Simulation summary

The (110) surface of tetragonal AgMgSr2 in P4/mmm (8.3 Å slab) was studied in HSE03+SOC (remark: doubtful: it includes the strain energy of another functional's geometry), where its surface formation energy equals 0.45 J/m2.